DFT results

Calculations on Ti2Se (P4/nmm) with revTPSS yield a D(E) averaged from about 0.2 eV below to about 0.2 eV above EF of 0.844 states/eV per atom. With HSE12s+SOC, we obtain for HfNi2Si2 (I4/mmm) a theoretical band gap of 0.00 eV. With HSE06, we obtain for V3Cu2 (I4/mmm) (at a pressure of 3 GPa) an atomic volume of 12.4 Å^3/atom. Calculations on GeGa2O4 (Ama2) (ε_biax = +2% in the (010) plane, all other strains zero) with HSE12 yield a theoretical lowest direct bandgap of 5.057 eV. With PET-OMat-S (machine-learned potential), we obtain for Ca4P2ClI (R-3m) a lowest zone-centre optic mode frequency (negative when imaginary) of 45.46 cm^-1. With PBEsol, we obtain for Ba3SrTa2O9 (P-3m1) (+2.4% biaxial strain in the (10-10) plane, other dimensions held) (remark: without LO-TO splitting) a maximum zone-center phonon frequency (no LO-TO splitting) of 801 cm^-1. With vdW-DF3-opt2, we obtain for Ba2Pt2RhAuB4 (C222) a D(E) averaged from about 0.2 eV below to about 0.2 eV above EF of 0.330 states/eV per atom. With r2SCAN, we obtain for BaSrPb4Te6 (C2/m) (remark: doubtful) an effective mass of electrons of 0.18 m0. Calculations on Ba4PBr5 (Immm) with r2SCAN yield an E_f of -2.32 eV per atom. With HSE06, we obtain for Sc3Pd2Ru (P4/mmm) an E_f of -1.01 eV per atom. Calculations on Mg2BC2 (I4/mmm) with optB86b-vdW yield a D(E) averaged from about 0.2 eV below to about 0.2 eV above EF of 0.195 states/eV per atom. Calculations on Cu2Bi2O2SSe (P4mm) ([001] axis strained uniaxially by +1.2%) with MACE-MPA-0+D3(BJ) (machine-learned potential) yield an atomic volume of 16.4 Å^3/atom. Calculations on Zr2VMn (R-3m) (cell parameters taken from Zr2VW) with r2SCAN yield a total magnetic moment per atom of 0.76 μB per atom. Calculations on CdSiP2 (I-42d) with WC yield an E_f of -0.21 eV per atom. As measured, it has a formation enthalpy of -108.8 kJ/mol, or -0.2819 eV/atom. With PBEsol, we obtain for LiLaTe2 (P3m1) a B0 of 27 GPa. Calculations on NiWF6 (R-3) with r2SCAN yield an E_f of -2.47 eV per atom. Calculations on rock-salt ZrN with PBEsol yield an electron-phonon resistivity at 300 K of 11.2 uOhm cm. As measured, it has a resistivity of 13.6 μΩ cm (cubic (A1)). With HISS, we obtain for In4Ga2As3Sb3 (P3m1) ([1-100] axis strained uniaxially by -0.5%) a ΔE vs. the undeformed cell of -0.066 meV per atom and a stress along the uniaxial loading direction (positive for tension) of -0.226 GPa. Calculations on CuAl2Se3Cl (Cm) with PBEsol (remark: doubtful) yield a one-third of the trace of the high-frequency dielectric tensor of 5.974 and a directionally averaged long-wavelength refractive index of 2.444. Calculations on ordered InAs0.5P0.25Sb0.25 (I-4) ((001)-plane biaxial strain: -1%) with PET-MAD-S 1.6 (machine-learned potential) yield a lowest zone-centre optic mode frequency (negative when imaginary) of 51.73 cm^-1. With LDA, we obtain for Sc3C2 (P-3m1) (at a pressure of 15 GPa) an atomic volume of 12.5 Å^3/atom. Calculations on SrCa2Ga4 (Immm) ((001)-plane biaxial strain: +3.6%) with r2SCAN yield a unit-cell edge length a of 4.401 angstrom, a cell length b of 4.791 angstrom, a unit cell dimension c of 18.18 angstrom, a density ρ of 3.869 g/cc, an average nearest-neighbor distance of 2.856 angstrom and an out-of-plane strain ε⊥ for the (001) orientation of -2.308 %. With M11, we obtain for SrCa2Te3 (P-3m1) a theoretical lowest direct bandgap of 7.872 eV. Calculations on AgCuPS4 (I-4) (ε_biax = -4.5% in the (001) plane, all other strains zero) with HSE06 yield a D(E) averaged from about 0.2 eV below to about 0.2 eV above EF of 0.513 states/eV per atom, a ΔE vs. the undeformed cell of 26.22 meV per atom and an average in-plane normal stress (+ tensile, − compressive) of -4.513 GPa.